First-principles data

| compound | symmetry | case | method | remark | result |
|---|---|---|---|---|---|
| CaCu5-type LaCu5 | P6/mmm | - | r2SCAN with spin–orbit coupling + Boltzmann transport | the same calculation in r2SCAN missed its lab check; the phonons aren't converged | ρa(373 K), phonon-limited 43.5 μΩ·cm; electron-phonon resistivity at 373 K along [001] 19.4 μΩ·cm; average electrical resistivity over crystal directions at 373 K, phonon scattering only 30.8 μΩ·cm |
| aqueous complexation reaction [Zn(H2O)6]2+ + CH4N2O = [Zn(CH4N2O)(H2O)5]2+ + H2O | - | ligand, in any protonation state: urea | ωB97M-V/SMD//B3LYP-D4 with 12 explicit outer waters plus a DLPNO-CCSD(T) correction found without them | the same calculation in ωB97M-V/SMD missed its lab check; the method's mean absolute error on like measurements is 2.3 log units | log10 K_assoc at T = 25 °C 0.1 |
| NH3 + SiF(NH2)2(NHSiH3) → SiH3(NH2) + SiF(NH2)3 (in water) | - | undissociated species, c = 1 mol/L, pure H2O as implicit solvent only | ωB97M-V/SMD//B3LYP-D4 | checked against only a few measurements | Gibbs free energy change for the reaction at 25 °C 7.8 kJ/mol; electronic energy of reaction 16.9 kJ/mol |
| a-In-Ga-O (cation ratio In:Ga = 3:1) | - | O atom (bonded to 4 In; 3.90 Å from the defect) at interstitial H (charge -1; as a hydroxyl; nearest metals In at 2.6 Å, In at 2.6 Å, In at 2.7 Å, Ga at 2.8 Å and Ga at 2.9 Å) | HSE06 on r2SCAN geometries | such values missed their lab check; a learned potential made the glass; it may ionize in a larger cell; metals trap two of the electrons, and in HSE06 such forms are almost never as stable as charge +1 | ¹⁷O quadrupolar coupling constant C_Q -3.07 MHz |
| reaction 3 PtSi(s) + Pt(CH3)2(CO)2(g) → 2 Pt2Si(s) + SiO2(s) + 5/2 C(s) + 3/2 CH4(g) | - | - | rev-vdW-DF2 | this method missed its lab check, putting depositions too far uphill | ΔE_elec of reaction -7.84 eV; free energy of reaction, ΔGr, at 200 °C and a partial pressure of 1 bar for each gas -7.34 eV; free energy of reaction, ΔGr, at 300 °C and a partial pressure of 1 bar for each gas -7.24 eV; free energy of reaction, ΔGr, at 400 °C and a partial pressure of 1 bar for each gas -7.14 eV |
| IGZO (InGaZnO4) | P2/m, No. 10 | substitutional vanadium on the Ga site, Ga and Zn ordered in rows, charge +1, spin 1/2, about Cs symmetry, nucleus: O with 1 V at 1.86 Å, 1 Ga at 1.93 Å and 1 Zn at 2.04 Å, 1.86 Å from the atom with the most spin, mean of 2 alike | HSE06 | - | smallest-magnitude principal value of the ¹⁷O hyperfine tensor 6.79 MHz; principal component of A(¹⁷O) with the second-largest magnitude 7.93 MHz; ¹⁷O principal hyperfine coupling constant (largest in magnitude) -10.3 MHz; core spin-polarisation contribution to A_iso(¹⁷O) 1.66 MHz |
| isolated Zn⁰–Br⁰ atom pair | - | lowest unrestricted SCF solution located | scalar-relativistic r2SCAN | - | excess of α over β electrons at an interatomic distance of 1.2 Å 1; excess of α over β electrons at an interatomic distance of 1.3 Å 1; excess of α over β electrons at an interatomic distance of 1.4 Å 1; excess of α over β electrons at an interatomic distance of 1.5 Å 1; excess of α over β electrons at an interatomic distance of 1.6 Å 1; excess of α over β electrons at an interatomic distance of 1.8 Å 1 |
| freestanding (110)-oriented film of rocksalt GaN (Fm-3m, 7 cation layers thick) | - | zero adsorbate coverage | r2SCAN on r2SCAN+rVV10 geometries | not checked against measurements; unsure, as the film's gap is nearly or fully closed in r2SCAN+rVV10; it may have no barrier to the lower form; only metastable | surface energy per unit area (mean of both faces) 2.08 J/m^2; energy referenced to the bulk hexagonal wurtzite (P63mc) crystal 1396.6 meV per cation; absolute value of the vacuum-level discontinuity across the film 0.01 eV |
| gas-phase dissociation SiHMe(OEt) → SiH(OEt) + CH3 | - | - | ωB97M-V//ωB97X-D3(BJ) | not checked against measurements | bond dissociation energy at 0 K 2.12 eV |
| Zn0.67Mg0.33O in the flat-layer P6_3/mmc-type hexagonal structure (planarity imposed), cation sites 8.33% occupied by Y and 4.17% vacant for charge neutrality | - | stress-free, Zn26Mg16Y4O48 SQS supercell, one configuration | HSE06 on r2SCAN+rVV10 geometries | not checked against measurements | ΔE relative to wurtzite 58.7 meV per formula unit |
| bare W(110) vs. amorphous Si3N4 (4.3 nm⁻² NH2, 4.3 nm⁻² NH) | - | initial uptake of bis(ethylbenzene)molybdenum after the inhibitor (dimethylamino)trimethylsilane (100 Pa; a layer with a one-molecule gap in each cell wherever it stays), gas-phase precursor at a pressure of 10 Pa | transition-state theory on optB88-vdW//r2SCAN+rVV10 (no better than guessing on published processes) | r2SCAN+rVV10 missed its lab check on sticking probabilities; first steps on ideal surfaces, not a film's selectivity; one patch of a glass that a learned potential made; the slab has a lower form; this approach missed its lab check on selectivity; uptake on Si3N4 is rough; uptake on W(110) may be too high | log10[uptake rate on W(110) / uptake rate on Si3N4] at 150 °C 14.7; log10[uptake rate on W(110) / uptake rate on Si3N4] at 250 °C 13.2; log10[uptake rate on W(110) / uptake rate on Si3N4] at 350 °C 12.2 |
| pristine Mo(110) | - | reaction RuCp2 → Ru(C5H5)* + C5H5* (RuCp2 = bis(cyclopentadienyl)ruthenium), surface cell area 1.12 nm² | r2SCAN+rVV10 | this method missed its lab check on barriers; a higher saddle may lie on the way; crowded by its periodic images | TS energy relative to separated reactants -2.87 eV |
| monoclinic HfO2 | P21/c | Ti on Hf's site next to a vacancy of O, charge 0, spin 1, on the O site with 3 Hf at a mean 2.08 Å, about C1 symmetry, nucleus: Hf with 6 O at 2.03 to 2.16 Å, 4.08 Å from the atom with the most spin | PBEsol on HSE06 geometries | hardly checked against measurements for such a metal; the isotropic part lacks core polarization | ¹⁷⁷Hf isotropic hyperfine parameter a_iso 41.5 MHz; b(¹⁷⁷Hf) in A∥ = a + 2b 3.49 MHz |
| bare TiN(100) slab | - | reaction nPrCOOH → C4H7O2* + H* (by O-H scission, with the H going to the surface's N; nPrCOOH = butanoic acid), lateral cell area 1.16 nm², under 10 Pa of gas | transition-state theory on rev-vdW-DF2//r2SCAN+rVV10 | this method missed its lab check on sticking probabilities; the saddle may be that of another motion | log10 kr (reverse reaction, kr in s⁻¹) at 250 °C 8.9; log10 of the one-way (forward) rate per site in s⁻¹ at 250 °C, with no reverse reaction 4.4 |
| Si0.5Ge0.5(100)(2×1) surface with one hydrogen atom bonded to each end of every dimer | - | Hf atom (in C4H12HfO4; bonded to 4 O, and to Ge of the surface) of reacted Hf(OMe)4 (inserted into a surface Ge-Si bond), adsorption density 0.82 nm⁻² | r2SCAN ΔSCF on r2SCAN+rVV10 geometries | its lab check passed, but had no case like this; one random arrangement of the alloy; its calibration, in a metal, may not carry over; other products may be lower; less sure for a transition metal in a compound | Hf 4f7/2 core-level binding energy (CLBE, from the surface's pre-adsorption vacuum level, aligned to one measured peak) 20.82 eV |
| the reaction CCHCHCCHC* → CCHCHC* + CHC* on Rh(111) | - | - | r2SCAN+rVV10//rev-vdW-DF2 | the same calculation in rev-vdW-DF2 missed its lab check; the slab's lower magnetic state isn't used | transition-state energy relative to the adsorbed reactant 1.47 eV |
| Ir(111) with an adatom | - | reaction Ir(HCOO)* + HCOOH(g) → Ir(HCOO)2* + 0.5 H2(g) at the added Ir atom (originally bonded to 3 Ir), 1.59 nm² supercell | r2SCAN+rVV10 | not checked against measurements | energy of reaction for ligand uptake -1.21 eV |
| OH-terminated amorphous Al2O3 (7.2 OH nm⁻²) | - | Si atom (bonded to 2 H, and to O of the surface) of intact adsorbed SiH2, adsorption density 0.90 nm⁻² | PBEsol ΔSCF on r2SCAN+rVV10 geometries | its lab check passed, but had no case like this; one small patch, and a learned potential made the glass; the surface is metastable, as it has a lower form; at best metastable, as a reacted form is lower; a bond of the surface opens | Si 2p3/2 core-level binding energy (CLBE, from the surface's pre-adsorption vacuum level, aligned to one measured peak) 105.18 eV |
| gas-phase reaction GaCl2(NHtBu) → GaCl2 + NHtBu | - | - | a collision-limit estimate on ωB97M-V//PBE0-D3(BJ) | not checked against measurements | log10 k∞ (s⁻¹), upper bound, 200 °C -17.8; log10 k∞ (s⁻¹), upper bound, 300 °C -11.3; log10 k∞ (s⁻¹), upper bound, 400 °C -6.7 |
| a-In-Zn-O (cation ratio In:Zn = 1:3) | - | Zn atom (neighbours O at 1.93, 1.96, 1.96 and 2.06 Å; nearest metal Zn at 2.63 Å; 2.61 Å from the defect) at interstitial H (charge +1; as a hydroxyl; nearest metals Zn at 2.4 Å, Zn at 2.5 Å, Zn at 2.6 Å, In at 2.7 Å and Zn at 2.8 Å) | HSE06 ΔSCF on r2SCAN geometries | not checked against measurements; a learned potential made the glass; includes a lasting rearrangement of the glass; without the cell's charged background, about 0.2 eV higher per unit of positive charge | core-electron binding energy shift ΔCEBE of Zn 2p from the Zn mean in the defect-free film -0.35 eV |
| In-Ga-Zn oxide (amorphous, 1:3:2 metal atomic ratio) | - | O atom (bonded to 3 Ga and 1 Zn at 1.88 to 2.18 Å), pristine, quenched model 7 | r2SCAN | such values missed their lab check; a learned potential made the glass | ¹⁷O quadrupolar coupling constant C_Q -1.90 MHz; asymmetry parameter of the nuclear quadrupole interaction 0.17 |
| CH2CNCH2 on the Al/Rh-terminated (110) surface of RhAl | - | - | rev-vdW-DF2 | - | closest C(ads)–Rh(surf) contact 2.21 Å; closest C(ads)–Al(surf) contact 1.97 Å; closest N(ads)–Al(surf) contact 1.93 Å; closest N(ads)–Rh(surf) contact 2.25 Å; intra-adsorbate C–H bond length 1.09 Å; d_C–C of the adsorbed species 1.40 Å |
| cristobalite-like germanium diselenide | I-42d, No. 122 | point defect W_Ge | r2SCAN+rVV10 | - | QTAIM charge of the W atom with the defect in the +2 charge state 1.47 e; QTAIM charge of the W atom with the defect in the +1 charge state 1.40 e; QTAIM charge of the W atom with the defect in the 0 charge state 1.30 e |
| gaseous Sn(NCO)3 | - | name: tris(isocyanato)tin | ωB97M-V//ωB97X-D3(BJ) | not checked against measurements | IE_ad 8.55 eV |
| Ta2AlC | P63/mmc, No. 194 | point defect Cu_C | PBEsol on r2SCAN geometries | not checked against measurements | E_sol(Cu), μ_Cu = E_bulk(Cu), μC = E(diamond) 5.07 eV |
| rutile TiO2 with 1 Al for Ti and 1 P for Ti in 8 formula units | - | lowest arrangement found, stress-free, space group P1 | PBEsol | not checked against measurements | ω_min of the optical phonons at Γ (24-atom cell, nonanalytic term excluded) 96 cm⁻¹; maximum zone-center optical frequency ω_max for the 24-atom cell excluding LO-TO splitting 1018 cm⁻¹ |
| a-Si3N4 with 4.3 NH2/nm² and 4.3 NH/nm² | - | reaction RuO4 → RuO4* (in which the surface's Si-N bond parts) at a full inhibitor layer of benzotriazole (bound by benzotriazole + NH2* → C6H4N3* + NH3; 3.4 per nm²), lateral cell area 1.16 nm², under 10 Pa of gas | transition-state theory on HSE06-D3(BJ)//r2SCAN+rVV10 | not checked against measurements; a structure isn't fully relaxed; from a constrained structure, not a true saddle; its edge-sharing tetrahedra may be unusually reactive; one patch of a glass that a learned potential made; the final products' energy is unknown; the slab has a lower form; with estimated vibrations | log10(r_net / s⁻¹) per site at 150 °C, competing reactions neglected -27.1; log10(r_net / s⁻¹) per site at 250 °C, competing reactions neglected -21.8; log10(r_net / s⁻¹) per site at 350 °C, competing reactions neglected -18.1 |
| amorphous As2Se3 | - | reaction As-As + H2O → As-OH + H-As of one molecule with one As-As bond, at one 2.55 Å bond picked as typical, with the attacked As bonded to 2 Se and 1 As, and the leaving As to 2 Se and 1 As at angles of 101° and 103° to the bond | r2SCAN on r2SCAN+rVV10 geometries | not checked against measurements; a learned potential made the glass | ΔE(free molecule + empty glass → pre-reaction complex) -0.47 eV |
| single Sb atom on freestanding pristine hexagonal bilayer SiO2 | - | - | HSE06+rVV10 on r2SCAN+rVV10 geometries | the same calculation in r2SCAN+rVV10 missed its lab check | Eb at the lowest-energy site, relative to the free atom (positive = bound) 0.16 eV |
| SnH2(C2H4) → SnH(C2H4) + H (gas phase) | - | - | B2GP-PLYP-D3(BJ)//ωB97X-D3(BJ) | not checked against measurements | bond dissociation energy at 0 K 2.51 eV |
| Zn and Nb co-doped wurtzite GaN (8.33% and 4.17% of cation sites, respectively) | - | fully relaxed, single Ga42Zn4Nb2N48 SQS, single domain | PBEsol | not checked against measurements | elastic tensor component C11 321 GPa; elastic tensor component C12 127 GPa; elastic tensor component C13 98 GPa; elastic tensor component C33 348 GPa; elastic tensor component C44 84 GPa |
| gaseous Co(CO)2(NO)(PH3) | - | name: dicarbonyl(nitrosyl)(phosphine)cobalt | binary-encounter-Bethe (BEB) theory on Hartree-Fock orbitals with an ωB97M-V threshold | not checked against measurements; its ionization threshold is unsure; Hartree-Fock's electronic state may differ from DFT's; spin-contaminated | total electron-impact ionization cross section at 50 eV 11.8 Å²; total electron-impact ionization cross section at 70 eV 13.4 Å²; total electron-impact ionization cross section at 100 eV 13.9 Å²; total electron-impact ionization cross section at 200 eV 12.2 Å²; total electron-impact ionization cross section at 500 eV 7.84 Å²; total electron-impact ionization cross section at 1000 eV 4.94 Å² |